Cu [Fm-3m], pair of substitutional W and F atoms on the Cu sublattice, 108 atoms in the defect-free supercell; RPBE on rescaled r²SCAN geometries (remark: not checked against measurements; only an order of magnitude, with no vibrational entropy); log10 of the equilibrium association constant K = [XY]/([X][Y]) in dilute solution at 100 °C (pair and free-solute concentrations per host atom) 2.1; log10 of the equilibrium association constant K = [XY]/([X][Y]) in dilute solution at 400 °C (pair and free-solute concentrations per host atom) 1.1